compound, symmetry, system, theory, result
B33 HfNi(111) surface, -, non-spin-polarized, DFT (r2SCAN), surface energy σ 1.97 J m⁻²
ordered MoGe1.5Si0.5, "P4mm, No. 99", -, DFT (r2SCAN), bulk modulus B_0 186 GPa
BaH2S4, "P21, No. 4", -, rev-vdW-DF2, ρ_calc 3.12 g cm⁻³; decomposition energy (negative if stable) 29 meV atom⁻¹
PtTlPb(100) surface, "P4/mbm, No. 127", -, r2SCAN+rVV10, surface energy σ 0.62 J m⁻²
CuMnS2, "I-42d, No. 122", -, DFT (r2SCAN), ρ_calc 4.00 g cm⁻³; decomposition energy (negative if stable) 14 meV atom⁻¹; cohesion energy 3.95 eV/atom; D(E_F) 0.45 per eV per atom
ScMoN2(10-10) surface, "P63/mmc, No. 194", -, DFT (r2SCAN), work function φ 3.66 eV
Mg11Ni24VO36, "Cmmm, No. 65", -, r2SCANh, volume 9.1 Å^3/atom
LiLa2FeO6, "R-3, No. 148", -, HSE06+D3, E_form -2.66 eV/atom